First-principles data

Cu2 Ge1 S2 Se2 Zn1 in Pmn21; DFT-LDA (remark: doubtful: it includes the strain energy of another functional's geometry); ΔEf -0.44 eV per atom